Calculated properties

compound, symmetry, functional, magnetic moment [μB/atom]
ZrCl3, "R-3c, rhombohedral", r2SCAN+D4, 0.2
MnI2, "Ibam, orthorhombic", HSE06+D3, 0.0
Cd2ThSe4, "Cccm, orthorhombic", r2SCAN+rVV10, 0.0
TiCrCo2Si2, "I-42d, tetragonal", r²SCAN, 0.0
Nb4O5, Cmmm, r²SCAN, 0.0
Cs3LuO3, C2/m, r2SCAN+rVV10, 0.0
Cs2TlAcI6, "Fm-3m, cubic", HSEsol, 0.0
ZrTaC2, P63/mmc, r²SCAN, 0.0